Relaxed structures from a DFT study of Sr on Hf's site next to Ta on Hf's site in HfO2 (Pca21)

They can include metastable forms and reference structures, such as a clean host or a free molecule. Learned potentials proposed many of the starting structures, and made any amorphous part.

A periodic cell (Hf46O96SrTa, charge -1), relaxed in HSE06:
144
Lattice="-5.245 -10.0681 5.0615 -5.245 5.0341 -10.1229 5.245 -5.0341 -10.1229" pbc="T T T"
Hf -0.171 -1.184 -17.697
O -1.425 -4.858 -16.451
O -1.397 0.204 -16.397
O -0.712 -2.18 -15.882
Hf -2.427 -6.223 -15.168
Hf 0.172 -3.866 -15.181
Hf -2.449 -1.177 -15.167
O -3.852 -5.234 -13.948
O -1.206 -4.828 -13.904
O -3.831 -0.179 -13.912
O -1.212 0.191 -13.895
O -1.9 -7.219 -13.378
O -4.545 -2.87 -13.37
O 0.709 -2.853 -13.384
O -1.925 -2.169 -13.354
O -4.477 -7.864 -13.027
Hf -2.803 -3.87 -12.658
Hf -2.8 -8.91 -12.605
Hf -5.437 -6.202 -12.613
Hf -0.177 -6.211 -12.647
Hf 2.439 -3.876 -12.646
Hf -0.171 -1.17 -12.647
Hf -2.795 1.187 -12.624
O 3.705 -4.992 -11.462
O -1.396 -9.881 -11.357
O -4.031 -5.223 -11.382
O 1.162 -5.2 -11.386
O -1.429 -4.847 -11.387
O -4.034 -0.2 -11.386
O -1.407 0.188 -11.38
O -4.035 -10.278 -11.33
O -5.95 -2.184 -10.861
O -5.962 -7.167 -10.781
O -0.7 -7.202 -10.836
O -3.329 -2.868 -10.839
O 1.934 -2.857 -10.843
O -0.702 -2.166 -10.842
O -3.304 2.117 -10.777
O -3.266 -7.955 -10.683
Hf -2.473 -11.245 -10.124
Hf -5.08 -8.88 -10.114
Hf 0.184 -8.893 -10.134
Hf -2.452 -6.207 -10.107
Hf 2.774 -6.233 -10.089
Hf -5.078 -3.859 -10.111
Hf 0.16 -3.857 -10.119
Hf -2.455 -1.177 -10.123
Hf -5.076 1.167 -10.1
O -3.841 -5.228 -8.851
O 1.35 -5.24 -8.86
O -6.456 -4.85 -8.85
O -1.229 -4.837 -8.856
O -3.837 -0.215 -8.851
O -6.463 0.155 -8.859
O -1.217 0.179 -8.858
O -3.832 -10.251 -8.83
O -1.173 -9.921 -8.833
O 3.876 -4.984 -8.738
O -7.133 -2.2 -8.353
O -1.907 -12.209 -8.31
O -4.582 -7.894 -8.27
O 0.698 -7.897 -8.321
O 3.345 -7.305 -8.319
O -7.189 -7.182 -8.28
O -1.913 -7.185 -8.279
O -4.531 -2.87 -8.308
O 0.724 -2.861 -8.316
O -1.909 -2.177 -8.315
O -4.551 2.132 -8.276
Ta -0.212 -11.228 -7.621
Hf -2.83 -8.85 -7.59
Hf 2.439 -8.918 -7.589
Hf -5.422 -6.191 -7.572
Hf -0.165 -6.2 -7.587
Hf -8.018 -3.864 -7.553
Hf -2.787 -3.862 -7.588
Hf 2.462 -3.885 -7.602
Hf -5.41 -1.185 -7.584
Hf -0.165 -1.181 -7.599
Hf -2.795 1.171 -7.595
O 1.122 -10.252 -6.397
O -1.431 -9.744 -6.355
O -9.133 -5.362 -6.407
O -4.042 -10.24 -6.314
O -4.009 -5.22 -6.323
O 1.234 -5.223 -6.324
O -6.601 -4.801 -6.314
O -1.388 -4.826 -6.329
O -4.023 -0.186 -6.325
O -1.398 0.191 -6.33
O -0.782 -11.999 -5.996
O -8.439 -2.771 -5.891
O -3.344 -7.875 -5.769
O 1.916 -7.916 -5.773
O -5.959 -7.188 -5.771
O -0.684 -7.162 -5.75
O -3.303 -2.867 -5.779
O 1.926 -2.849 -5.783
O -0.69 -2.162 -5.787
O -3.321 2.162 -5.768
O -5.872 -2.133 -5.748
Hf -2.473 -11.188 -5.088
Hf 0.148 -8.885 -5.071
Hf -2.442 -6.193 -5.06
Hf 0.187 -3.845 -5.053
Hf -2.441 -1.18 -5.054
Sr 0.085 -13.856 -5.011
Hf -5.096 -8.872 -5.049
Hf -7.721 -6.186 -5.05
Hf -5.063 -3.854 -5.046
O -3.848 -10.246 -3.791
O -1.241 -9.869 -3.809
O -3.823 -5.217 -3.796
O -6.445 -4.852 -3.787
O -1.202 -4.844 -3.799
O -3.835 -0.198 -3.792
O -1.212 0.221 -3.802
O -9.027 -5.313 -3.679
O -1.861 -12.287 -3.341
O -1.9 -2.191 -3.283
O -4.538 -7.893 -3.244
O -7.138 -7.235 -3.232
O -1.922 -7.197 -3.247
O -4.528 -2.864 -3.231
O 0.714 -2.845 -3.248
Hf -2.797 -8.885 -2.529
Hf -5.422 -6.21 -2.524
Hf -0.166 -6.208 -2.533
Hf -2.779 -3.861 -2.533
Hf -0.167 -1.156 -2.494
O -4.037 -10.253 -1.279
O -1.427 -9.872 -1.256
O -4.025 -5.229 -1.27
O -1.404 -4.854 -1.268
O -3.343 -7.894 -0.718
O -5.961 -7.198 -0.716
O -3.331 -2.883 -0.725
O -0.692 -2.191 -0.705
Hf -2.472 -11.23 0.031
Hf -5.094 -8.898 -0.028
Hf -2.441 -6.221 -0.001
O -3.861 -10.165 1.235
O -3.855 -5.242 1.261
O -4.59 -7.77 1.833

A periodic cell (Hf46O96SrTa, charge -2, net moment 1 μB), relaxed in HSE06:
144
Lattice="-5.245 -10.0681 5.0615 -5.245 5.0341 -10.1229 5.245 -5.0341 -10.1229" pbc="T T T"
Hf -0.152 -1.198 -17.689
O -1.415 -4.883 -16.453
O -1.252 0.058 -16.336
O -3.309 -2.893 -15.877
O -0.722 -2.267 -15.918
Hf -2.455 -6.217 -15.182
Hf 0.179 -3.88 -15.177
Hf -2.453 -1.174 -15.173
O -3.838 -5.219 -13.914
O -1.216 -4.847 -13.918
O -3.835 -0.206 -13.867
O -1.223 0.209 -13.872
O -4.564 -7.891 -13.379
O -1.919 -7.201 -13.374
O -4.529 -2.852 -13.362
O 0.705 -2.858 -13.385
O -1.914 -2.172 -13.37
Hf -5.408 -6.151 -12.68
Hf -2.786 -8.888 -12.649
Hf -0.162 -6.196 -12.642
Hf -2.788 -3.847 -12.643
Hf 2.457 -3.846 -12.646
Hf -0.173 -1.173 -12.638
Hf -2.799 1.184 -12.643
O -3.97 -10.275 -11.4
O -1.385 -9.864 -11.389
O -4.021 -5.213 -11.376
O 1.226 -5.191 -11.426
O -1.411 -4.855 -11.393
O 3.828 -4.858 -11.401
O -4.025 -0.196 -11.364
O -1.406 0.203 -11.37
O -5.995 -7.242 -10.908
O 1.927 -2.819 -10.866
O -0.748 -2.177 -10.876
O -3.34 -7.892 -10.846
O -0.707 -7.201 -10.838
O -3.335 -2.864 -10.83
O -5.942 -2.163 -10.819
O -3.309 2.159 -10.794
Hf -2.441 -11.242 -10.137
Hf -5.079 -8.92 -10.136
Hf 0.172 -8.884 -10.104
Hf -2.456 -6.201 -10.113
Hf 2.78 -6.198 -10.089
Hf -5.078 -3.861 -10.114
Hf 0.176 -3.847 -10.11
Hf -2.461 -1.167 -10.117
Hf -5.077 1.175 -10.125
O -3.839 -10.255 -8.873
O -1.225 -9.88 -8.867
O 1.254 -5.365 -8.943
O 4.158 -4.99 -8.936
O -1.278 -4.806 -8.858
O -3.856 -0.194 -8.853
O -6.463 0.185 -8.856
O -1.227 0.205 -8.858
O -3.858 -5.229 -8.849
O -6.462 -4.84 -8.845
O 0.555 -2.783 -8.419
O -1.914 -12.24 -8.346
O -4.552 -7.891 -8.315
O -1.921 -7.202 -8.321
O 3.305 -7.219 -8.286
O -4.565 -2.879 -8.295
O -7.17 -2.176 -8.303
O -1.999 -2.12 -8.279
O -4.535 2.156 -8.315
O 0.67 -7.952 -8.25
O -7.165 -7.167 -8.239
Hf -0.173 -11.252 -7.609
Hf -2.804 -8.889 -7.596
Hf 2.448 -8.899 -7.574
Hf -5.408 -6.209 -7.567
Hf -0.162 -6.18 -7.595
Hf -8.041 -3.868 -7.586
Hf -2.796 -3.853 -7.586
Sr 2.528 -3.796 -7.555
Hf -5.419 -1.176 -7.591
Hf -0.185 -1.169 -7.603
Hf -2.796 1.17 -7.594
O 1.208 -10.282 -6.323
O -4.028 -10.24 -6.343
O -1.416 -9.901 -6.35
O -9.274 -5.237 -6.321
O -4.031 -5.214 -6.314
O -1.424 -4.853 -6.326
O -6.651 -4.836 -6.315
O -4.025 -0.198 -6.333
O -1.408 0.209 -6.319
O 1.152 -5.316 -6.219
O -0.72 -12.28 -5.857
O -3.335 -7.882 -5.795
O -0.739 -7.229 -5.766
O -8.563 -2.871 -5.783
O -3.332 -2.864 -5.76
O -5.946 -2.172 -5.768
O -0.718 -2.18 -5.788
O -3.322 2.165 -5.788
O -5.93 -7.189 -5.747
O 1.864 -2.841 -5.441
Hf 0.172 -13.945 -5.065
Ta -2.391 -11.217 -5.061
Hf -5.06 -8.905 -5.059
Hf 0.178 -8.877 -5.076
Hf -2.449 -6.209 -5.05
Hf -2.441 -1.175 -5.065
Hf -7.684 -6.211 -5.046
Hf -5.07 -3.855 -5.048
Hf 0.176 -3.873 -5.021
O -3.84 -10.232 -3.816
O -1.217 -9.702 -3.799
O -9.025 -5.204 -3.793
O -3.835 -5.211 -3.787
O -6.439 -4.845 -3.788
O -1.225 -4.846 -3.781
O -3.83 -0.196 -3.802
O -1.213 0.184 -3.801
O -1.855 -11.974 -3.403
O -1.933 -2.172 -3.255
O -4.534 -7.888 -3.248
O -7.159 -7.197 -3.223
O -1.941 -7.157 -3.204
O -4.546 -2.863 -3.228
O 0.641 -2.921 -3.105
Hf -2.785 -8.897 -2.544
Hf -5.403 -6.204 -2.525
Hf -0.168 -6.205 -2.518
Hf -2.79 -3.857 -2.514
Hf -0.191 -1.187 -2.507
O -4.014 -10.273 -1.273
O -1.384 -9.865 -1.267
O -4.023 -5.224 -1.256
O -1.409 -4.849 -1.256
O -3.32 -7.909 -0.705
O -5.932 -7.2 -0.715
O -3.333 -2.865 -0.702
O -0.725 -2.192 -0.719
Hf -2.441 -11.238 0.038
Hf -5.069 -8.908 -0.002
Hf -2.453 -6.215 0.004
O -3.85 -10.266 1.276
O -3.836 -5.235 1.264
O -4.534 -7.908 1.805

A periodic cell (Hf46O96SrTa, charge -1), relaxed in DD-r2SCAN (21.2% exact exchange):
144
Lattice="-5.2256 -10.0338 5.043 -5.2256 5.0169 -10.086 5.2256 -5.0169 -10.086" pbc="T T T"
Hf -0.171 -1.178 -17.637
O -1.412 -4.835 -16.395
O -1.387 0.208 -16.344
O -0.704 -2.165 -15.814
Hf -2.424 -6.198 -15.119
Hf 0.17 -3.856 -15.13
Hf -2.441 -1.171 -15.115
O -3.85 -5.226 -13.897
O -1.212 -4.806 -13.858
O -3.826 -0.185 -13.865
O -1.217 0.197 -13.851
O -1.905 -7.186 -13.32
O -4.536 -2.87 -13.312
O 0.699 -2.851 -13.326
O -1.926 -2.154 -13.296
O -4.475 -7.853 -12.959
Hf -2.789 -8.883 -12.563
Hf -5.417 -6.18 -12.57
Hf -0.178 -6.188 -12.606
Hf -2.793 -3.859 -12.614
Hf 2.429 -3.865 -12.604
Hf -0.172 -1.164 -12.606
Hf -2.785 1.181 -12.583
O 3.694 -4.972 -11.425
O -4.014 -10.25 -11.294
O -1.384 -9.844 -11.321
O -4.009 -5.212 -11.343
O 1.163 -5.189 -11.348
O -1.417 -4.825 -11.349
O -4.012 -0.205 -11.349
O -1.395 0.192 -11.343
O -0.692 -7.17 -10.787
O -3.312 -2.866 -10.79
O 1.933 -2.855 -10.795
O -5.923 -2.169 -10.812
O -0.693 -2.152 -10.794
O -5.936 -7.133 -10.729
O -3.286 2.103 -10.729
O -3.246 -7.937 -10.632
Hf -2.465 -11.206 -10.091
Hf -5.063 -8.85 -10.083
Hf 0.181 -8.864 -10.101
Hf -2.445 -6.184 -10.073
Hf 2.761 -6.21 -10.057
Hf -5.061 -3.849 -10.077
Hf 0.158 -3.847 -10.086
Hf -2.448 -1.171 -10.09
Hf -5.059 1.161 -10.067
O -3.827 -10.223 -8.804
O -1.179 -9.882 -8.807
O -3.836 -5.216 -8.823
O 1.336 -5.228 -8.832
O -6.443 -4.827 -8.822
O -1.232 -4.816 -8.828
O -3.832 -0.221 -8.823
O -6.45 0.161 -8.831
O -1.222 0.184 -8.831
O 3.854 -4.965 -8.711
O -1.905 -12.16 -8.27
O 0.687 -7.88 -8.281
O 3.324 -7.272 -8.278
O -4.523 -2.869 -8.268
O 0.714 -2.858 -8.277
O -7.115 -2.184 -8.313
O -1.91 -2.163 -8.276
O -4.573 -7.875 -8.232
O -7.171 -7.15 -8.24
O -1.914 -7.153 -8.239
O -4.542 2.117 -8.236
Ta -0.212 -11.186 -7.597
Hf 2.43 -8.89 -7.565
Hf -2.82 -8.823 -7.57
Hf -0.165 -6.178 -7.562
Hf -2.778 -3.851 -7.563
Hf 2.452 -3.874 -7.577
Hf -5.391 -1.179 -7.56
Hf -0.165 -1.175 -7.575
Hf -2.785 1.164 -7.571
Hf -5.404 -6.168 -7.549
Hf -7.992 -3.852 -7.53
O 1.131 -10.226 -6.373
O -9.097 -5.348 -6.387
O -4.02 -10.211 -6.298
O -1.416 -9.704 -6.341
O -3.989 -5.209 -6.304
O 1.235 -5.212 -6.304
O -6.571 -4.78 -6.297
O -1.377 -4.806 -6.309
O -4 -0.192 -6.306
O -1.386 0.195 -6.313
O -0.771 -11.947 -5.965
O -8.399 -2.772 -5.858
O 1.924 -2.847 -5.754
O -0.683 -2.148 -5.758
O -3.325 -7.858 -5.74
O 1.915 -7.897 -5.741
O -5.931 -7.156 -5.741
O -0.676 -7.132 -5.718
O -3.287 -2.865 -5.749
O -5.847 -2.117 -5.717
O -3.303 2.145 -5.737
Hf -2.466 -11.149 -5.074
Hf 0.146 -8.858 -5.054
Sr 0.081 -13.808 -4.996
Hf -5.078 -8.844 -5.035
Hf -7.694 -6.165 -5.034
Hf -2.435 -6.172 -5.045
Hf -5.047 -3.843 -5.031
Hf 0.183 -3.835 -5.038
Hf -2.434 -1.173 -5.04
O -3.842 -10.218 -3.782
O -1.246 -9.83 -3.801
O -3.818 -5.206 -3.785
O -6.43 -4.83 -3.777
O -1.207 -4.823 -3.788
O -3.831 -0.204 -3.782
O -1.219 0.226 -3.793
O -9.001 -5.3 -3.671
O -1.859 -12.24 -3.322
O -1.901 -2.178 -3.264
O -4.528 -7.874 -3.224
O -7.118 -7.203 -3.21
O -1.922 -7.165 -3.225
O -4.52 -2.863 -3.209
O 0.704 -2.845 -3.228
Hf -2.788 -8.857 -2.524
Hf -5.401 -6.187 -2.519
Hf -0.166 -6.186 -2.527
Hf -2.769 -3.85 -2.527
Hf -0.168 -1.15 -2.489
O -4.015 -10.225 -1.277
O -1.414 -9.834 -1.256
O -4.003 -5.218 -1.267
O -1.392 -4.833 -1.267
O -3.324 -7.876 -0.707
O -5.932 -7.166 -0.703
O -3.313 -2.882 -0.713
O -0.685 -2.178 -0.694
Hf -2.466 -11.189 0.029
Hf -5.077 -8.87 -0.03
Hf -2.434 -6.198 -0.004
O -3.858 -10.139 1.229
O -3.853 -5.233 1.255
O -4.578 -7.754 1.837

A periodic cell (Hf46O96SrTa, charge -2, net moment 1 μB), relaxed in DD-r2SCAN (21.2% exact exchange):
144
Lattice="-5.2256 -10.0338 5.043 -5.2256 5.0169 -10.086 5.2256 -5.0169 -10.086" pbc="T T T"
Hf -0.151 -1.19 -17.631
O -1.402 -4.858 -16.399
O -1.242 0.063 -16.285
O -0.713 -2.25 -15.852
O -3.29 -2.888 -15.813
Hf -2.447 -6.191 -15.132
Hf 0.176 -3.868 -15.128
Hf -2.444 -1.166 -15.125
O -3.831 -5.204 -13.87
O -1.22 -4.823 -13.873
O -3.83 -0.21 -13.823
O -1.226 0.215 -13.83
O -4.556 -7.87 -13.323
O -1.919 -7.167 -13.319
O 0.696 -2.855 -13.331
O -4.519 -2.848 -13.306
O -1.913 -2.156 -13.315
Hf -2.777 -8.858 -12.608
Hf -0.162 -6.173 -12.602
Hf -5.387 -6.126 -12.638
Hf -2.777 -3.834 -12.603
Hf 2.447 -3.835 -12.607
Hf -0.172 -1.166 -12.598
Hf -2.789 1.181 -12.606
O -3.95 -10.244 -11.363
O -1.374 -9.824 -11.353
O 1.229 -5.181 -11.39
O -1.398 -4.83 -11.357
O 3.821 -4.834 -11.367
O -3.998 -5.199 -11.34
O -4.003 -0.199 -11.331
O -1.395 0.211 -11.336
O -5.97 -7.21 -10.863
O -3.323 -7.87 -10.8
O -0.7 -7.169 -10.792
O -3.317 -2.859 -10.784
O 1.922 -2.819 -10.821
O -0.739 -2.16 -10.831
O -5.914 -2.147 -10.772
O -3.291 2.146 -10.749
Hf -2.434 -11.202 -10.104
Hf -5.061 -8.889 -10.104
Hf 0.17 -8.854 -10.072
Hf -2.448 -6.175 -10.082
Hf 2.769 -6.173 -10.059
Hf -5.06 -3.848 -10.082
Hf 0.175 -3.836 -10.08
Hf -2.452 -1.159 -10.086
Hf -5.06 1.171 -10.095
O 1.244 -5.35 -8.916
O 4.137 -4.968 -8.911
O -3.833 -10.225 -8.846
O -1.229 -9.839 -8.841
O -3.851 -5.215 -8.823
O -6.446 -4.817 -8.82
O -1.281 -4.784 -8.832
O -3.851 -0.198 -8.828
O -6.448 0.191 -8.83
O -1.231 0.211 -8.833
O 0.544 -2.779 -8.383
O -1.914 -12.19 -8.308
O -4.542 -7.869 -8.277
O -1.922 -7.169 -8.284
O -4.555 -2.875 -8.257
O -7.15 -2.159 -8.265
O -4.525 2.143 -8.28
O 0.66 -7.93 -8.213
O 3.286 -7.186 -8.249
O -7.146 -7.132 -8.198
O -1.998 -2.103 -8.242
Hf -0.173 -11.21 -7.586
Hf -2.793 -8.859 -7.574
Hf 2.439 -8.869 -7.553
Hf -0.162 -6.157 -7.572
Hf -8.011 -3.855 -7.563
Hf -2.785 -3.839 -7.564
Hf -5.398 -1.168 -7.57
Hf -0.183 -1.16 -7.581
Hf -2.786 1.165 -7.573
Hf -5.387 -6.183 -7.544
Sr 2.519 -3.78 -7.535
O 1.211 -10.251 -6.307
O -4.007 -10.209 -6.326
O -1.404 -9.859 -6.333
O -9.233 -5.224 -6.303
O -4.009 -5.199 -6.296
O -6.619 -4.811 -6.298
O -1.413 -4.829 -6.309
O -4.002 -0.202 -6.317
O -1.394 0.215 -6.303
O 1.153 -5.301 -6.205
O -0.712 -12.23 -5.829
O -3.318 -7.861 -5.767
O -8.525 -2.867 -5.755
O -0.707 -2.164 -5.76
O -3.304 2.151 -5.76
O -5.901 -7.154 -5.717
O -0.732 -7.195 -5.738
O -3.314 -2.86 -5.732
O -5.918 -2.154 -5.74
O 1.869 -2.844 -5.405
Hf 0.17 -13.897 -5.053
Hf 0.176 -8.847 -5.065
Hf -2.433 -1.168 -5.053
Ta -2.387 -11.176 -5.047
Hf -5.044 -8.874 -5.047
Hf -7.658 -6.186 -5.034
Hf -2.442 -6.184 -5.036
Hf 0.172 -3.862 -5.009
Hf -5.054 -3.842 -5.035
O -3.836 -10.197 -3.806
O -1.218 -9.662 -3.794
O -8.999 -5.19 -3.783
O -3.83 -5.198 -3.779
O -6.425 -4.821 -3.78
O -1.229 -4.823 -3.774
O -3.825 -0.201 -3.795
O -1.217 0.19 -3.794
O -1.859 -11.918 -3.382
O -4.525 -7.866 -3.228
O -7.14 -7.164 -3.205
O -1.941 -7.125 -3.184
O -4.536 -2.86 -3.209
O -1.933 -2.155 -3.238
O 0.63 -2.918 -3.087
Hf -2.775 -8.866 -2.538
Hf -5.384 -6.179 -2.521
Hf -0.167 -6.181 -2.514
Hf -2.78 -3.844 -2.511
Hf -0.19 -1.18 -2.504
O -3.991 -10.245 -1.272
O -1.371 -9.824 -1.268
O -4.002 -5.211 -1.258
O -1.397 -4.826 -1.258
O -3.303 -7.89 -0.694
O -5.905 -7.167 -0.704
O -3.315 -2.862 -0.692
O -0.718 -2.176 -0.711
Hf -2.434 -11.196 0.033
Hf -5.052 -8.878 -0.007
Hf -2.446 -6.19 -0.001
O -3.845 -10.236 1.267
O -3.831 -5.221 1.253
O -4.525 -7.886 1.805

A periodic cell (Hf46O96SrTa, charge -1), relaxed in r2SCAN:
144
Lattice="-5.2462 -10.0603 5.0588 -5.2462 5.0301 -10.1176 5.2462 -5.0301 -10.1176" pbc="T T T"
Hf -0.172 -1.182 -17.693
O -1.421 -4.846 -16.444
O -1.396 0.211 -16.392
O -0.705 -2.172 -15.863
Hf -2.433 -6.214 -15.167
Hf 0.171 -3.867 -15.179
Hf -2.451 -1.175 -15.164
O -3.861 -5.241 -13.938
O -1.212 -4.817 -13.899
O -3.836 -0.187 -13.906
O -1.217 0.199 -13.891
O -1.913 -7.207 -13.362
O -4.556 -2.876 -13.352
O 0.699 -2.859 -13.366
O -1.935 -2.161 -13.337
O -4.492 -7.87 -13.001
Hf -2.805 -3.869 -12.656
Hf -2.801 -8.906 -12.604
Hf -5.44 -6.195 -12.611
Hf -0.179 -6.205 -12.647
Hf 2.437 -3.876 -12.646
Hf -0.173 -1.168 -12.647
Hf -2.797 1.184 -12.624
O 3.704 -4.985 -11.459
O -1.394 -9.867 -11.355
O -4.029 -5.228 -11.376
O 1.163 -5.205 -11.381
O -1.427 -4.836 -11.383
O -4.033 -0.208 -11.382
O -1.405 0.194 -11.377
O -4.034 -10.278 -11.328
O -5.958 -7.153 -10.763
O -0.694 -7.19 -10.821
O -3.322 -2.873 -10.823
O 1.943 -2.862 -10.828
O -5.944 -2.176 -10.846
O -0.694 -2.158 -10.826
O -3.297 2.108 -10.762
O -3.259 -7.956 -10.666
Hf -2.474 -11.236 -10.125
Hf -5.083 -8.874 -10.116
Hf 0.183 -8.888 -10.134
Hf -2.454 -6.2 -10.106
Hf 2.771 -6.227 -10.09
Hf -5.08 -3.859 -10.111
Hf 0.159 -3.856 -10.12
Hf -2.457 -1.174 -10.123
Hf -5.079 1.164 -10.101
O 1.346 -5.244 -8.857
O -1.232 -4.827 -8.854
O -6.469 0.163 -8.857
O -1.222 0.187 -8.857
O -3.839 -10.253 -8.829
O -1.181 -9.904 -8.833
O -3.847 -5.232 -8.848
O -6.463 -4.839 -8.848
O -3.843 -0.224 -8.849
O 3.873 -4.977 -8.736
O -1.917 -12.195 -8.297
O -4.593 -7.895 -8.257
O 0.689 -7.899 -8.307
O 3.335 -7.293 -8.303
O -7.201 -7.17 -8.265
O -1.923 -7.172 -8.264
O -4.543 -2.876 -8.294
O 0.716 -2.865 -8.303
O -7.145 -2.191 -8.34
O -1.919 -2.17 -8.301
O -4.561 2.124 -8.262
Ta -0.213 -11.218 -7.623
Hf 2.439 -8.915 -7.59
Hf -2.832 -8.846 -7.596
Hf -5.425 -6.185 -7.574
Hf -0.166 -6.194 -7.588
Hf -8.022 -3.864 -7.557
Hf -2.79 -3.862 -7.589
Hf 2.461 -3.884 -7.602
Hf -5.413 -1.182 -7.585
Hf -0.166 -1.178 -7.602
Hf -2.797 1.167 -7.597
O 1.132 -10.251 -6.39
O -1.429 -9.723 -6.355
O -9.135 -5.366 -6.406
O -4.041 -10.239 -6.315
O -4.009 -5.223 -6.322
O 1.236 -5.227 -6.322
O -6.601 -4.791 -6.314
O -1.387 -4.816 -6.327
O -4.02 -0.194 -6.324
O -1.396 0.197 -6.33
O -0.776 -11.978 -5.981
O -8.432 -2.778 -5.88
O -3.339 -7.876 -5.758
O 1.924 -7.917 -5.759
O -5.954 -7.176 -5.759
O -3.299 -2.871 -5.768
O 1.933 -2.854 -5.771
O -0.684 -2.154 -5.775
O -3.315 2.152 -5.755
O -0.677 -7.149 -5.735
O -5.869 -2.125 -5.736
Hf -2.476 -11.176 -5.092
Hf -5.097 -8.867 -5.053
Hf 0.146 -8.881 -5.072
Hf -7.723 -6.181 -5.053
Hf -2.444 -6.188 -5.063
Hf 0.185 -3.845 -5.056
Hf -2.443 -1.177 -5.058
Sr 0.082 -13.846 -5.014
Hf -5.066 -3.853 -5.049
O -3.854 -10.247 -3.791
O -1.247 -9.854 -3.81
O -3.829 -5.221 -3.796
O -6.451 -4.842 -3.788
O -1.207 -4.833 -3.799
O -3.842 -0.207 -3.792
O -1.218 0.229 -3.802
O -9.032 -5.314 -3.682
O -1.868 -12.273 -3.332
O -1.91 -2.184 -3.274
O -4.548 -7.894 -3.234
O -7.148 -7.223 -3.218
O -1.931 -7.185 -3.235
O -4.539 -2.87 -3.219
O 0.704 -2.851 -3.237
Hf -2.799 -8.88 -2.534
Hf -5.423 -6.203 -2.529
Hf -0.167 -6.202 -2.538
Hf -2.781 -3.86 -2.538
Hf -0.169 -1.153 -2.499
O -4.035 -10.255 -1.281
O -1.424 -9.858 -1.258
O -4.023 -5.234 -1.27
O -1.401 -4.843 -1.269
O -3.336 -7.896 -0.709
O -5.953 -7.186 -0.704
O -3.324 -2.889 -0.715
O -0.685 -2.182 -0.694
Hf -2.475 -11.22 0.026
Hf -5.096 -8.895 -0.035
Hf -2.442 -6.215 -0.007
O -3.869 -10.167 1.233
O -3.861 -5.247 1.259
O -4.596 -7.778 1.842
